cubic rubidium tetrahydridoborate (F-43m) / HSE06 / calculated electronic band gap: 7.34 eV
Pd3Pt2Sb2 (C2/m) / HSE06 / calculated electronic band gap: 0.00 eV